* trigonal magnesium cadmium telluride MgCdTe2 in P3m1, Bi-for-Te substitution (next to 3 Cd and 1 Mg), 1 in 18: DFT (PBE) (remark: doubtful) net spin magnetic moment per cell 0.938 Bohr magnetons
* NiTiTa2O8 in Imm2, W substituting for Ta (site 2 of 2), 1 in 6: DFT (PBE) net spin magnetic moment per cell 5 Bohr magnetons, largest on-site spin moment 1.435 Bohr magnetons
* Ge3Si3N8 in P-6, neutral Si-on-N antisite (next to 3 Si), 28-atom cell: optB86b-vdW (remark: doubtful) net spin magnetic moment per cell 0.499 Bohr magnetons, largest on-site spin moment 0.126 Bohr magnetons
* Sc2InGaO6 in R3, Zn substituting for Ga, 1 in 4: DFT (r2SCAN) net spin magnetic moment per cell 1 Bohr magnetons, largest on-site spin moment 0.119 Bohr magnetons
* orthorhombic gold(I) bromide (AuBr) in Fddd, S-for-Br substitution, under +2% of biaxial strain in the (110) plane, 1 in 16: DFT (r2SCAN) net spin magnetic moment per cell 1 Bohr magnetons, largest on-site spin moment 0.398 Bohr magnetons
* trigonal SSeSn in P-3m1, As-for-Se substitution, 1 in 8: PBE+D3 (remark: doubtful: the moment doesn't fit the electron count, so bands are partly filled on this k-mesh) net spin magnetic moment per cell 0.778 Bohr magnetons, largest on-site spin moment 0.143 Bohr magnetons
* tetragonal barium strontium titanium oxide BaSr2Ti3O9 in P4/mmm, neutral Sr vacancy, 30-atom cell: DFT (r2SCAN) net spin magnetic moment per cell 1.997 Bohr magnetons
* MgZnTe2 in P3m1, As substituting for Te (site 5 of 6), 16.7% As: hybrid DFT (HSE06) (remark: doubtful) net spin magnetic moment per cell 0.000 Bohr magnetons, largest on-site spin moment 0.000 Bohr magnetons
* MgCdF4 in P4/mmm, neutral Mg vacancy, 24-atom cell: DFT (PBEsol) net spin magnetic moment per cell 1.964 Bohr magnetons, largest on-site spin moment 0.101 Bohr magnetons
* triclinic Al3As3Ga2Sb2 in P1, neutral Al-on-Sb antisite (next to 3 Al and 1 Ga), 30-atom cell: PBE+D3 (remark: doubtful) net spin magnetic moment per cell 0.166 Bohr magnetons, largest on-site spin moment 0.050 Bohr magnetons
* rhombohedral lanthanum yttrium aluminum oxide LaYAl2O6 in R32, neutral Y vacancy, 40-atom cell: DFT-LDA net spin magnetic moment per cell 2.952 Bohr magnetons, largest on-site spin moment 0.329 Bohr magnetons
* trigonal gallium aluminum arsenide GaAlAs2 in P3m1, Pb-for-Ga substitution (site 2 of 3), 1 in 9: DFT (PBEsol) (remark: doubtful) net spin magnetic moment per cell 0.247 Bohr magnetons, largest on-site spin moment 0.027 Bohr magnetons
* monoclinic indium aluminum arsenide In4AlAs5 in Cm, neutral As vacancy (site 3 of 5), 30-atom cell: DFT (r2SCAN) (remark: doubtful) net spin magnetic moment per cell 0.002 Bohr magnetons, largest on-site spin moment 0.000 Bohr magnetons
* beta-germanium nitride in P63/m, C-for-N substitution (site 2 of 2), 1 in 16: DFT (PBE) net spin magnetic moment per cell 1 Bohr magnetons, largest on-site spin moment 0.248 Bohr magnetons
* monoclinic strontium titanate (SrTiO3) in Cm, vanadium-for-Ti substitution, under +0.75% of biaxial strain in the (11-20) plane, 25% V: AM05 net spin magnetic moment per cell 0.987 Bohr magnetons, largest on-site spin moment 0.566 Bohr magnetons
* rhombohedral nickel oxide (NiO) in R-3m, Fe-for-Ni substitution, 1 in 14: PBE+U net spin magnetic moment per cell 2 Bohr magnetons, largest on-site spin moment 3.519 Bohr magnetons
* trigonal cadmium magnesium sulfide Cd2MgS3 in P3m1, neutral Mg vacancy, 24-atom cell: DFT (r2SCAN) (remark: doubtful: the moment doesn't fit the electron count, so bands are partly filled on this k-mesh) net spin magnetic moment per cell 1.838 Bohr magnetons, largest on-site spin moment 0.267 Bohr magnetons
* zinc-blende aluminum arsenide, Cd-for-Al substitution, 1 in 27: DFT (PBE) (remark: doubtful) net spin magnetic moment per cell 0.213 Bohr magnetons, largest on-site spin moment 0.014 Bohr magnetons
* 6H-SiC in P63mc, Sb substituting for Si (site 1 of 3), 16.7% Sb: DFT (PBE) net spin magnetic moment per cell 1 Bohr magnetons, largest on-site spin moment 0.365 Bohr magnetons
* monoclinic magnesium cadmium fluoride Mg3CdF8 in P2/m, neutral Mg vacancy (site 2 of 2), 24-atom cell: PBE+D3(BJ) net spin magnetic moment per cell 2 Bohr magnetons, largest on-site spin moment 0.354 Bohr magnetons
* monoclinic magnesium cadmium zinc oxide MgCdZnO3 in Cm, neutral Cd vacancy (site 2 of 2), 36-atom cell: PBE+D3 net spin magnetic moment per cell 1.999 Bohr magnetons, largest on-site spin moment 0.383 Bohr magnetons
* orthorhombic magnesium cobalt oxide MgCoO2 in Pmn21, neutral Co vacancy, 32-atom cell: DFT (PBE) (remark: not the ground state) net spin magnetic moment per cell 23 Bohr magnetons, largest on-site spin moment 2.449 Bohr magnetons
* rhombohedral Al2As3Ga2Sb in R3m, neutral Al vacancy (next to 1 As and 3 Sb), 32-atom cell: DFT (PBEsol) (remark: doubtful) net spin magnetic moment per cell 0.155 Bohr magnetons, largest on-site spin moment 0.058 Bohr magnetons
* trigonal Ge7Si5 in P3m1, As-for-Si substitution (site 2 of 5), 1 in 15: DFT (PBE) (remark: doubtful) net spin magnetic moment per cell 0.264 Bohr magnetons, largest on-site spin moment 0.018 Bohr magnetons
* monoclinic MoSe7TeW3 in Cm, neutral Mo-on-Se antisite (site 3 of 7), 24-atom cell: r2SCAN+rVV10 net spin magnetic moment per cell 2 Bohr magnetons, largest on-site spin moment 1.610 Bohr magnetons
* orthorhombic magnesium zinc fluoride MgZnF4 in Cmmm, neutral Zn vacancy, under -2% of biaxial strain in the (001) plane ({001} on the underlying tetragonal axes), 24-atom cell: DFT-LDA net spin magnetic moment per cell 2 Bohr magnetons, largest on-site spin moment 0.309 Bohr magnetons
* orthorhombic lithium metagermanate (Li2GeO3) in Cmc21, Al-for-Ge substitution, 1 in 6: PBE+D3(BJ) net spin magnetic moment per cell 0.999 Bohr magnetons, largest on-site spin moment 0.338 Bohr magnetons
* wurtzite ZnO in P63mc, neutral Zn vacancy, 36-atom cell: DFT (r2SCAN) net spin magnetic moment per cell 2 Bohr magnetons, largest on-site spin moment 0.261 Bohr magnetons
* rhombohedral Al2AsP in R3m, Ge-for-Al substitution (next to 1 As and 3 P), under -1.2% of biaxial strain in the (0001) plane ({111} on the underlying cubic axes), 1 in 14: HSEsol (remark: doubtful) net spin magnetic moment per cell 0.249 Bohr magnetons, largest on-site spin moment 0.029 Bohr magnetons
* Ag2LiCl2Br in P3m1, neutral Li vacancy, 24-atom cell: DFT (PBEsol) (remark: doubtful) net spin magnetic moment per cell 0.388 Bohr magnetons, largest on-site spin moment 0.067 Bohr magnetons
* cubic tungsten trioxide, neutral O vacancy, 32-atom cell: DFT (PBE) (remark: doubtful: the moment doesn't fit the electron count, so bands are partly filled on this k-mesh) net spin magnetic moment per cell 0.654 Bohr magnetons, largest on-site spin moment 0.144 Bohr magnetons
* monoclinic lanthanum yttrium tantalum oxide LaYTa2O8 in P2, Cl-for-O substitution (site 1 of 4), 12.5% Cl: DFT (PBE) net spin magnetic moment per cell 1 Bohr magnetons